compound  functional  result
Rh_Pd in Pd(100) (site depth 1.9 Å)  rev-vdW-DF2  height of the rhodium atom over the uppermost atoms of the pristine surface -1.94 Å; Δr(Rh) relative to the lattice site 0.01 Å; closest rhodium–palladium contact distance 2.72 Å; Bader charge of the rhodium atom 0.14 e; maximum displacement of the host atoms 0.03 Å
substitutional Rh at the Ru site 0.2 Å below the Ru/Si-terminated (110) surface of CsCl-type RuSi  rev-vdW-DF2  height of the rhodium atom over the uppermost atoms of the pristine surface -0.17 Å; Δr(Rh) relative to the lattice site 0.00 Å; closest rhodium–silicon contact distance 2.46 Å; closest rhodium–ruthenium contact distance 2.89 Å; Bader charge of the rhodium atom -0.70 e; maximum displacement of the host atoms 0.03 Å
Rh_Ru in Ru(10-11) (site depth 0.3 Å)  rev-vdW-DF2  height of the rhodium atom over the uppermost atoms of the pristine surface -0.26 Å; Δr(Rh) relative to the lattice site 0.03 Å; closest rhodium–ruthenium contact distance 2.63 Å; Bader charge of the rhodium atom -0.23 e; maximum displacement of the host atoms 0.02 Å